Computed values

## Hf<sub>6</sub>CoZn<sub>5</sub> (space group Immm, No. 71)
r2SCAN results
formation enthalpy: -0.25 eV per atom

## RbKTl<sub>2</sub>I<sub>4</sub> (space group P2/m, No. 10)
r2SCAN+rVV10 results
formation enthalpy: -1.19 eV per atom

## C<sub>7</sub>H<sub>6</sub>BrN<sub>5</sub> (space group P-1, No. 2)
r2SCAN+rVV10 results
formation enthalpy: 0.09 eV per atom

## NbOsTe<sub>4</sub> (space group Pmn2<sub>1</sub>, No. 31)
r2SCAN+rVV10 results
formation enthalpy: -0.33 eV per atom

## La<sub>6</sub>In<sub>2</sub>Sb (space group P-62m, No. 189)
r2SCAN results
formation enthalpy: -0.66 eV per atom

## FeNiAs<sub>4</sub> (space group P2/m, No. 10)
r2SCAN results
formation enthalpy: -0.22 eV per atom

## Na<sub>2</sub>VCl<sub>4</sub> (space group Cmmm, No. 65)
r2SCAN+U results
formation enthalpy: -1.89 eV per atom

## Ti5Ir6Al (space group Immm)
r2SCAN results
formation enthalpy: -1.00 eV per atom

## CdNiGe2O6 (space group C2/c)
r2SCAN+U results
formation enthalpy: -1.70 eV per atom

## K<sub>3</sub>Hg<sub>2</sub>ZnF<sub>9</sub> (space group P-3m1, No. 164)
r2SCAN results
formation enthalpy: -2.36 eV per atom

## Sr<sub>2</sub>Cu<sub>3</sub>Ge (space group Fmmm, No. 69)
r2SCAN results
formation enthalpy: -0.22 eV per atom

## SrCaHfSnO6 (space group F-43m)
r2SCAN results
formation enthalpy: -2.98 eV per atom

## Bi<sub>5</sub>Cu<sub>2</sub>O<sub>12</sub> (space group C2/m, No. 12)
r2SCAN+U results
formation enthalpy: -1.01 eV per atom

## CaGaSn<sub>2</sub> (space group P4/mmm, No. 123)
r2SCAN results
formation enthalpy: -0.33 eV per atom

## Lu<sub>2</sub>SnAt<sub>2</sub> (space group R-3m, No. 166)
r2SCAN+rVV10 results
formation enthalpy: -1.01 eV per atom

## Gd<sub>2</sub>HfO<sub>5</sub> (space group C2/c, No. 15)
r2SCAN results
formation enthalpy: -3.72 eV per atom

## Cs<sub>2</sub>Pd(NO<sub>3</sub>)<sub>4</sub> (space group P2<sub>1</sub>/c, No. 14)
r2SCAN results
formation enthalpy: -0.73 eV per atom

## Mg<sub>6</sub>Au<sub>10</sub>Zn (space group P-31m, No. 162)
r2SCAN results
formation enthalpy: -0.42 eV per atom

## V<sub>6</sub>SiC<sub>4</sub> (space group Cmcm, No. 63)
r2SCAN results
formation enthalpy: -0.62 eV per atom

## FrYMnTe<sub>3</sub> (space group Cmcm, No. 63)
r2SCAN+rVV10 results
formation enthalpy: -1.32 eV per atom

## NaAg2CrCl6 (space group P21/c)
r2SCAN+U results
formation enthalpy: -1.22 eV per atom

## AgNpZrS4 (space group Imma)
r2SCAN results
formation enthalpy: -1.58 eV per atom

## CaLa3Y2Se6 (space group C2/m)
r2SCAN+rVV10 results
formation enthalpy: -2.19 eV per atom

## Li<sub>2</sub>AmBr<sub>6</sub> (space group P-31m, No. 162)
r2SCAN+rVV10 results
formation enthalpy: -1.55 eV per atom